Co4SiGe in Pmc2_1, orthorhombic (fixed Ru4SiGe cell) was studied in MACE-MPA-0 (machine-learned potential), where its G_Hill equals 32.05 GPa, its polycrystalline Young's modulus (Hill) equals 80.77 GPa, its Poisson's ratio (Hill) equals 0.260, its polycrystalline longitudinal elastic wave velocity vl equals 3.801 km/s, its polycrystalline transverse sound velocity equals 2.165 km/s and its θD from elastic constants equals 300.0 K. Within WC, CsMnC3N3 in Fm-3m, cubic is found to have a N(E) within ~0.4 eV of EF of 0.230 states/eV per atom, a spin polarisation in the vicinity of the Fermi level of -90.70 % and a highest spin magnetic moment among all atomic sites of 1.415 μ_B. MgNb2O6 in P-31m was studied in DFT-PBEsol, where its average electron effective mass equals 1.73 mₑ. CdAl4SbAs3Se in Pm, monoclinic ((100) in-plane biaxial strain of +2.25%, no out-of-plane cell relaxation) was studied in DFT-PBEsol, where its calculated minimum vertical band gap equals 0.596 eV. Hg2MgTe3 in P-3m1, trigonal was studied in DFT-HSE06, where its heat of formation equals -0.3 eV/atom. MnFe3In4 in P4/mmm, tetragonal was studied in r2SCAN+rVV10 (remark: doubtful: it relaxed to a cell whose proportions differ from the given one's by over 8%), where its heat of formation equals 0.2 eV/atom. Within DFT-HSE06, HfGeN2O in I4mm, tetragonal is found to have a calculated minimum vertical band gap of 2.223 eV, a G_Hill of 40.25 GPa, a polycrystalline Young's modulus (Hill) of 111.6 GPa, an elastic constant C11 of 188.2 GPa, an elastic constant C12 of 175.2 GPa and an elastic constant C13 of 105.0 GPa. Mg2HfPb in P4/mmm, tetragonal (+4.5% shear, axes [100] and [001]) was studied in DFT-HSE06, where its N(E) within ~0.2 eV of EF equals 0.358 states/eV per atom, its average Fermi velocity equals 7.082 10⁵ m/s, its E_strain equals 6.700 meV/atom and its τ equals 2.106 GPa. Ga2Te5 in I4/m (+1% uniaxial strain along [100]) was studied in DFT-r2SCAN, where its mean atomic volume equals 33 Å3/atom. Pt2NiAg3 in C2/m, monoclinic (fixed Pt2NiCu3 cell) was studied in DFT-PBEsol, where its B0 equals 433 GPa. Within SOGGA, Hf3Nb4N7 in C2/m, monoclinic is found to have a heat of formation of -1.6 eV/atom. AgPtAu6 in I4/mmm, tetragonal (ε_biax = +0.75% in the (110) plane) was studied in DFT-r2SCAN, where its out-of-plane strain normal to (110) equals -1.113 %.